[HSE06] a Ge vacancy near the interface of pseudomorphic Si0.5Ge0.5 on Si(001), 7.7 Å into the Si0.5Ge0.5 from interface 1, at a site bonded to 3 Ge + 1 Si (remark: one site in one model; a nearby site is lower; a lower state of another sort isn't counted; the defect moves or rebonds away from this site; this method missed its lab check): effective U for charge state -1 = 0.11 eV